[r2SCAN] Sc4Sb2PS (P2/m): nearest neighbours (Sc–P) = 2.67 Å, nearest neighbours (Sc–S) = 2.70 Å, nearest neighbours (Sc–Sb) = 2.88 Å
[r2SCAN+rVV10] C8H6O4 (P21/c): nearest neighbours (C–H) = 1.08 Å, nearest neighbours (C–O) = 1.37 Å
[r2SCAN+U+rVV10] TlCdCo2Br8 (P-1): nearest neighbours (Co–Br) = 2.39 Å, nearest neighbours (Cd–Br) = 2.72 Å, nearest neighbours (Tl–Br) = 3.46 Å
[r2SCAN+U+rVV10] Cs2LiVCl6 (P-3m1): nearest neighbours (V–Cl) = 2.40 Å, nearest neighbours (Li–Cl) = 2.51 Å, nearest neighbours (Cs–Cl) = 3.57 Å
[r2SCAN] AgPdO2 (Pmna): nearest neighbours (Pd–O) = 2.02 Å, nearest neighbours (Ag–O) = 2.15 Å
[r2SCAN] Hf2Se3 (P21/m): nearest neighbours (Hf–Se) = 2.64 Å
[r2SCAN] LaGd2Mg3CdIn2 (Amm2): nearest neighbours (Mg–Cd) = 2.93 Å, nearest neighbours (Mg–In) = 2.94 Å, nearest neighbours (Gd–Cd) = 3.21 Å, nearest neighbours (La–Cd) = 3.31 Å
[r2SCAN+rVV10] BaSc2Te4 (Pnma): nearest neighbours (Sc–Te) = 2.89 Å, nearest neighbours (Ba–Te) = 3.48 Å
[r2SCAN] Rb6PoO6 (R-3): nearest neighbours (Po–O) = 2.10 Å, nearest neighbours (Rb–O) = 2.73 Å
[r2SCAN] Ta2Nb3Mo4 (P-3m1): nearest neighbours (Nb–Mo) = 2.73 Å, nearest neighbours (Mo–Mo) = 2.75 Å, nearest neighbours (Ta–Mo) = 2.77 Å
[r2SCAN+rVV10] RbI2Br (Pnma): nearest neighbours (I–I) = 2.83 Å, nearest neighbours (I–Br) = 2.88 Å, nearest neighbours (Rb–Br) = 3.48 Å
[r2SCAN+U] Na2CoAuO4 (Amm2): nearest neighbours (Co–O) = 1.83 Å, nearest neighbours (Au–O) = 1.99 Å, nearest neighbours (Na–O) = 2.30 Å
[r2SCAN+rVV10] NaCl-type lanthanum monobismuthide: nearest neighbours (La–Bi) = 3.31 Å
[r2SCAN] Hf6RuRh5 (Cmmm): nearest neighbours (Hf–Rh) = 2.79 Å, nearest neighbours (Hf–Ru) = 2.81 Å
[r2SCAN] SrCuScS3 (C2/m): nearest neighbours (Cu–S) = 2.31 Å, nearest neighbours (Sc–S) = 2.58 Å, nearest neighbours (Sr–S) = 2.89 Å
[r2SCAN+rVV10] SrPuI6 (C2/c): nearest neighbours (Pu–I) = 2.99 Å, nearest neighbours (Sr–I) = 3.25 Å
[r2SCAN] CrNi14Ga (P4/mmm): nearest neighbours (Ni–Ni) = 2.45 Å, nearest neighbours (Cr–Ni) = 2.48 Å, nearest neighbours (Ni–Ga) = 2.48 Å
[r2SCAN] Nb6CoSn2 (P-62m): nearest neighbours (Nb–Co) = 2.48 Å, nearest neighbours (Nb–Sn) = 2.87 Å
[r2SCAN+rVV10] Cd(C4H3N2Cl)2(SCN)2 (P-1): nearest neighbours (C–H) = 1.08 Å, nearest neighbours (C–N) = 1.17 Å, nearest neighbours (C–S) = 1.63 Å, nearest neighbours (C–Cl) = 1.73 Å, nearest neighbours (Cd–N) = 2.27 Å
[r2SCAN] Ba6Ag2Al (Immm): nearest neighbours (Ag–Ag) = 2.84 Å, nearest neighbours (Ba–Ag) = 3.40 Å, nearest neighbours (Ba–Al) = 3.64 Å
[r2SCAN+U] orthopyroxene MgMnSi2O6: nearest neighbours (Si–O) = 1.60 Å, nearest neighbours (Mg–O) = 2.04 Å, nearest neighbours (Mn–O) = 2.08 Å
[r2SCAN] VNiPd (Imm2): nearest neighbours (V–Ni) = 2.51 Å, nearest neighbours (V–Pd) = 2.61 Å
[r2SCAN] Li3Ce3TiS8 (R-3m): nearest neighbours (Ti–S) = 2.49 Å, nearest neighbours (Li–S) = 2.72 Å, nearest neighbours (Ce–S) = 2.80 Å
[r2SCAN] Ba2IrPdGa6 (R-3m): nearest neighbours (Ir–Ga) = 2.46 Å, nearest neighbours (Pd–Ga) = 2.55 Å, nearest neighbours (Ba–Ga) = 3.53 Å
[r2SCAN] Sr2VN3 (Cmce): nearest neighbours (V–N) = 1.76 Å, nearest neighbours (Sr–N) = 2.61 Å
[r2SCAN] YPt2Sn (P21/m): nearest neighbours (Pt–Sn) = 2.73 Å, nearest neighbours (Y–Pt) = 2.97 Å
[r2SCAN] Pt2PdGa (Fmmm): nearest neighbours (Pd–Ga) = 2.53 Å, nearest neighbours (Pt–Ga) = 2.53 Å
[r2SCAN] NbIr8 (I4/mmm): nearest neighbours (Ir–Ir) = 2.71 Å, nearest neighbours (Nb–Ir) = 2.72 Å
[r2SCAN+rVV10] KAgPuBr6 (P-31c): nearest neighbours (Pu–Br) = 2.77 Å, nearest neighbours (Ag–Br) = 2.85 Å, nearest neighbours (K–Br) = 3.20 Å
[r2SCAN] Y6CoZn5 (Immm): nearest neighbours (Y–Co) = 3.00 Å, nearest neighbours (Y–Zn) = 3.04 Å
[r2SCAN] SrZnO2 (I-42d): nearest neighbours (Zn–O) = 1.98 Å, nearest neighbours (Sr–O) = 2.45 Å
[r2SCAN] LaSc3Ga4 (Pmma): nearest neighbours (Ga–Ga) = 2.87 Å, nearest neighbours (Sc–Ga) = 2.89 Å, nearest neighbours (La–Ga) = 3.14 Å